Compound, Space group, Theory, Result
AuIn3Sb2Te2, P-4m2, PBEsol, bulk modulus K 46 GPa
ScRhPtIn, #119, HSE12s, electronic DOS in a window of about ±0.2 eV centered on the Fermi energy 0.226 states/eV per atom; Fermi velocity averaged over the Fermi surface 9.006 10⁵ m/s
I2BrF, #12, r2SCAN+D3(BJ), electron band mass 0.89 m_e
AgMg2AlS4, #121, r2SCAN+D4, calculated direct band gap 3.211 eV